With DFT-LDA, we obtain for ScAlN2 in P3m1 a V/N of 11.9 Å3/atom. Calculations on ZrMoN2 in P-6m2 (+1.5% biaxial strain in the (0001) plane) with MACE-MPA-0 (machine-learned potential) yield a V/N of 11.4 Å3/atom. With rigid-ion Morse (force field), we obtain for SnSiO4 in Cmmm, orthorhombic a V/N of 10.1 Å3/atom. With DFT (PBEsol), we obtain for NbTaCN in R3m, rhombohedral a V/N of 10.8 Å3/atom.